1. polar orthorhombic (Pca21) ZrO2 with La on 6.25% of the cation sites and compensating vacancies on 1.56% of the O sites, (111) film at -2% biaxial strain, one quasi-random Zr30La2O63 cell, single domain, axis 1 the long one and 3 along the polarization as counted from fluorite: r2SCAN+rVV10 (remark: not checked against measurements) piezoelectric constant e33 -2.04 C/m², piezoelectric constant e31 -1.11 C/m², piezoelectric constant e32 -2.21 C/m², piezoelectric constant e15 -0.16 C/m², piezoelectric constant e24 0.71 C/m²
2. interstitial B at the Σ11 (113)[1$\bar{1}$0] STGB in CaF2-type CoSi$_2$, preferred interstitial site, areal solute density 1/0.94 nm⁻²: r²SCAN (remark: not checked against measurements) segregation energy from an interstitial site in bulk CoSi2 (negative if bound) -1.56 eV
3. a-InGaZnO$_4$, metal atom (of those within 4 Å) whose 1s level changes most at interstitial H (charge +1): HSE06 ΔSCF on r2SCAN geometries (remark: not checked against measurements; a learned potential made the glass; some sites include a lasting rearrangement of the glass) scatter (1σ) of the core-level Ga 2p binding-energy shift (over 25 sites where that is Ga) 0.24 eV, scatter (1σ) of the core-level In 3d binding-energy shift (over 11 sites where that is In) 0.24 eV
4. isolated neutral Sb–La atom pair, classical trajectories on the repulsive branch of the lowest potential curve found, at the stated c.m. energy: scalar-relativistic ωB97M-V (remark: not checked against measurements) momentum-transfer cross section (at 100 eV) 6.26 Å², momentum-transfer cross section (at 300 eV) 3.87 Å², momentum-transfer cross section (at 1000 eV) 2.14 Å², momentum-transfer cross section (at 3000 eV) 1.14 Å²
5. bare Ru(0001), Cl atom (in Cl3W; bonded to W, and to 2 Ru of the surface) of the adsorbed product of the step WCl4* → WCl3* + Cl* (earlier: WCl5 dissociates at its bond to Cl), coverage 0.99 per nm²: PBEsol ΔSCF on r2SCAN+rVV10 geometries (remark: not checked against measurements; the product may have lower forms) core-level Cl 2p3/2 binding-energy shift (relative to Cl bonded to H in gaseous HCl, after adding the adsorbate-free surface's work function) -3.10 eV
6. α-cristobalite SiO2(101) with 4.9 single silanols per nm², reaction O-H* + SiMeCl3 → O-SiMeCl2* + HCl (first ligand exchange), 1.63 nm² cell: transition-state theory on HSE06-D3(BJ)//r2SCAN+rVV10 with a ωB97M-V cluster correction (remark: r2SCAN+rVV10 missed its lab check on barriers) log10 of the rate of crossing the barrier in s⁻¹ (from the gas at 1 Torr, per free site, 100 °C) -4.4, log10 of the rate of crossing the barrier in s⁻¹ (from the gas at 1 Torr, per free site, 200 °C) -3.4, log10 of the rate of crossing the barrier in s⁻¹ (from the gas at 1 Torr, per free site, 300 °C) -2.7, log10 of the rate of crossing the barrier in s⁻¹ (from the gas at 1 Torr, per free site, 400 °C) -2.3, log10 of the rate constant of crossing the barrier in s⁻¹ (from the adsorbed state, 100 °C) 0.0, log10 of the rate constant of crossing the barrier in s⁻¹ (from the adsorbed state, 200 °C) 2.4
7. 4H-SiC(0001) with bilayer-height steps and H termination away from the reaction site, reaction SiCl4(g) → SiCl3* + Cl* (dissociative adsorption) at two neighbouring atoms of a step's edge (bare C and bare C), 2.62 nm² supercell: transition-state theory on rev-vdW-DF2//r2SCAN+rVV10 (remark: r2SCAN+rVV10 missed its lab check on barriers; a spin crossing wasn't calculated) log10 of the rate of crossing the barrier in s⁻¹ (from the gas at 1 Torr, per free site, 1100 °C) -2.6, log10 of the rate of crossing the barrier in s⁻¹ (from the gas at 1 Torr, per free site, 1350 °C) -1.9, log10 of the rate of crossing the barrier in s⁻¹ (from the gas at 1 Torr, per free site, 1600 °C) -1.4
8. anatase TiO2 (space group I41/amd), N on O's site, charge 0, spin 1/2, about C2v symmetry, nucleus: O with 3 Ti at 1.91 to 1.97 Å, 3.83 Å from the atom with the most spin, mean of 2 alike: HSE06 (remark: this charge is never the stable one) isotropic ¹⁷O hyperfine coupling a 1.87 MHz, axial ¹⁷O hyperfine coupling b (A∥ = a + 2b) 0.27 MHz, quadrupole coupling eQVzz/h of ¹⁷O -1.01 MHz, field-gradient asymmetry η 0.43, net spin on the atom (in its Voronoi cell) -0.001 electrons
9. HfZrO4 (space group Pc), C on O's site next to interstitial H, an ordered alloy, in its lowest form at each charge: HSE06 (remark: not checked against measurements) relaxation volume (charge -1, Fermi level at the valence band top) 7.1 Å³, relaxation volume (charge -1, Fermi level at the conduction band bottom) 5.4 Å³, slope of the formation energy with tensile biaxial strain in the (001) plane (charge -1, Fermi level at the valence band top) -97 meV/%, slope of the formation energy with tensile strain under uniaxial stress along [100] (charge -1, Fermi level at the valence band top) -18 meV/%
10. WSi2 (space group I4/mmm), C11b structure, in tension along [001], other stresses relaxed: r²SCAN (remark: past the first instability in r2SCAN) transverse strain (along [100], at 10% tensile strain) -1.6 %, transverse strain (along [100], at 12.5% tensile strain) -1.9 %, transverse strain (along [100], at 15% tensile strain) -2.3 %, transverse strain (along [100], at 17.5% tensile strain) -2.6 %, transverse strain (along [100], at 20% tensile strain) -2.8 %
11. amorphous ternary oxide containing indium and gallium in a mole ratio of 3 to 1, O atom (bonded to 2 In and 1 Ga at 1.88 to 2.28 Å), pristine, quenched model 3: HSE06 on r2SCAN geometries (remark: such values missed their lab check; a learned potential made the glass) quadrupole coupling C_Q of ¹⁷O 3.97 MHz
12. MoO$_2$Cl$_2$* → MoOCl$_2$* + O* on Mo(321) precovered with 10.8 O/nm², supercell area of 1.11 nm²: harmonic transition-state theory on optB88-vdW//rev-vdW-DF2 (remark: the same calculation in rev-vdW-DF2 missed its lab check on clean surfaces' barriers; the barrier may be far too high, as the path may not begin at the reactant's lowest pose; the saddle has no imaginary mode on a rigid slab; the layer rearranges into a higher form than its reference, and a lower one may exist; an earlier saddle may be higher; may be too fast, as any rise to the separated fragments isn't counted) log10 of the reaction probability per collision from the gas (300 °C, if the layer doesn't block it) 0.0